Calculated properties

| Compound | Case | Theory | Remark | Result |
|---|---|---|---|---|
| (benzene)(1,3-cyclohexadiene)ruthenium adsorbed on Si(100)-(2×1), with one Cl on each dimer atom | adsorbed without dissociation, 0.85/nm² | r2SCAN+rVV10 | the gap nearly closes, so it's sensitive to the cell and method | shortest nonbonded distance from Ru of the adsorbed species to Cl of the substrate surface 3.93 Å; largest Ru-C bond length change, adsorbed minus free molecule 0.035 Å; largest change in C–C bond distance upon adsorption -0.013 Å |
| RuCp2 adsorbed on Si0.5Ge0.5(100)-(2×1), with one Cl on each dimer atom | adsorbed without dissociation, 0.82/nm² | r2SCAN+rVV10 | the gap nearly closes, so it's sensitive to the cell and method; one random arrangement of the alloy | shortest nonbonded distance from Ru of the adsorbed species to Cl of the substrate surface 3.83 Å; largest Ru-C bond length change, adsorbed minus free molecule 0.011 Å |